Formula, Space group, Case, Method, Remark, Result
BaSr2Cd3O6, "C2, monoclinic", -, HLE16, doubtful, hole mass (harmonic mean over directions) 3.667 m_e
anosovite-type Ta3N5, -, +1.5% uniaxial deformation along [001], DFT (PBEsol), -, "hole mass (harmonic mean over directions) 0.522 m_e; energy relative to the unstrained cell 2.720 meV/atom; uniaxial stress, positive in tension 4.724 GPa"
Zr2Hf2S7Se, "Cm, monoclinic", -, DFT (PBEsol), doubtful: the gap is so narrow that the bands may be inverted, hole mass (harmonic mean over directions) 0.382 m_e
Mg2ZrTiO6, "R3, rhombohedral", ε_biax = -1.2% in the (11-20) plane, DFT (PBEsol), doubtful, hole mass (harmonic mean over directions) 2.599 m_e
AgAlSe2O8, C2/m, at 4 GPa, hybrid DFT (HSE06), doubtful, hole mass (harmonic mean over directions) 4.165 m_e
CIn4Cl6O, "R3m, rhombohedral", -, rVV10, doubtful, hole mass (harmonic mean over directions) 1.150 m_e
MgIn2O4, "Cmce, orthorhombic", -, AM05, -, hole mass (harmonic mean over directions) 0.507 m_e
C7H9NO2S, "P1, triclinic", -, r²SCAN+D3(BJ), doubtful: the cell isn't fully relaxed, hole mass (harmonic mean over directions) 4.067 m_e
SO2, Aea2, "+2% uniaxial strain along [010], other dimensions held", rev-vdW-DF2, -, "hole mass (harmonic mean over directions) 2.042 m_e; energy relative to the unstrained cell -0.064 meV/atom; uniaxial stress, positive in tension 0.358 GPa"
CCl3F3Si, "C2/m, monoclinic", +1.6% uniaxial deformation along [100], rVV10, doubtful, hole mass (harmonic mean over directions) 2.477 m_e
PbTaNO2, "P4mm, tetragonal", at the lattice parameters of CaTaNO2, SCAN, -, hole mass (harmonic mean over directions) 0.352 m_e
Sn7SSe5Te, "R3m, rhombohedral", -, DFT (r2SCAN), doubtful: the gap is so narrow that the bands may be inverted, hole mass (harmonic mean over directions) 0.213 m_e
Ag2CaSiS4, Pmn21, -, DFT (r2SCAN), -, hole mass (harmonic mean over directions) 1.565 m_e
Be2Cd3SSe4, I-4m2, -1.5% biaxial strain in the (001) plane, mBJ, doubtful, hole mass (harmonic mean over directions) 0.496 m_e
LaSnO2Br, "Cm, monoclinic", -, N12, doubtful, hole mass (harmonic mean over directions) 1.185 m_e
Li3NbO4, "I-42m, tetragonal", at the lattice parameters of Li3VO4, DFT (r2SCAN), doubtful, hole mass (harmonic mean over directions) 2.536 m_e
BeTe, "F-43m, cubic", -1.2% uniaxial deformation along [110], DFT-LDA, -, "hole mass (harmonic mean over directions) 0.278 m_e; energy relative to the unstrained cell 1.176 meV/atom; uniaxial stress, positive in tension -1.367 GPa"
LiZnSeH, R-3m, -, DFT (r2SCAN), -, hole mass (harmonic mean over directions) 0.543 m_e
orthorhombic BaSiO3, -, ε_biax = -3.6% in the (100) plane, DFT (PBEsol), -, "hole mass (harmonic mean over directions) 9.143 m_e; energy relative to the unstrained cell 15.39 meV/atom; mean in-plane stress, positive in tension -4.314 GPa"
In3Ga2N5, "C2/m, monoclinic", -, DFT (r2SCAN), doubtful, hole mass (harmonic mean over directions) 0.636 m_e
Cu2HgSiSeS2Te, "Cm, monoclinic", "under uniaxial strain of +3% in the [001] direction, other dimensions fixed", DFT (r2SCAN), doubtful, hole mass (harmonic mean over directions) 0.784 m_e
C10H12P2O4, "P-1, triclinic", -, PBEsol+D3(BJ), -, hole mass (harmonic mean over directions) 2.564 m_e
CSe2, Pa-3, at 1.5 GPa, GLLB-SC, -, hole mass (harmonic mean over directions) 0.961 m_e
C5H4F2OS2, "C2/c, monoclinic", "+1.5% (100) biaxial strain, out-of-plane dimension fixed", r²SCAN+rVV10, doubtful, hole mass (harmonic mean over directions) 3.627 m_e
CaS2, "C2/c, monoclinic", -, TM, doubtful, hole mass (harmonic mean over directions) 1.018 m_e
Br, "I-43m, cubic", -, mBEEF, -, hole mass (harmonic mean over directions) 2.346 m_e
Cs4Sr2Cl4IBr3, Amm2, -, MGGAC, doubtful, hole mass (harmonic mean over directions) 2.582 m_e
C8H14O4, "P1, triclinic", under 1.5 GPa, r²SCAN+D3(BJ), doubtful, hole mass (harmonic mean over directions) 2.923 m_e
B2Cl3I3, P-6, -, r²SCAN+D3(BJ), doubtful, hole mass (harmonic mean over directions) 1.819 m_e
Pb2TiO4, I4/mmm, -, AM05, -, hole mass (harmonic mean over directions) 0.408 m_e
C2H4N2S2, "P21/c, monoclinic", under 3 GPa, r²SCAN+D4, doubtful, hole mass (harmonic mean over directions) 2.417 m_e
K2PdSe2, "Cmc21, orthorhombic", -, rev-vdW-DF2, doubtful, hole mass (harmonic mean over directions) 1.524 m_e